N12-SX run on Sn4SeTe3 in P4/mmm, on the lattice of Pb4SeTe3 finished: calculated bandgap energy = 0.2 eV
PBEsol0 run on Mg2Pb3S5 in R-3m, +2% uniaxial strain along [1-100] finished: calculated bandgap energy = 1.2 eV